First-principles data

HfF₄ on Si(100)-(2×1) with each dimer atom capped by a single H, molecular adsorption, coverage 0.85 nm⁻² | r2SCAN+rVV10 | min. d(Hf–H), adsorbate Hf to surface H: 2.45 angstrom | largest adsorption-induced change in Hf-F bond length: 0.024 angstrom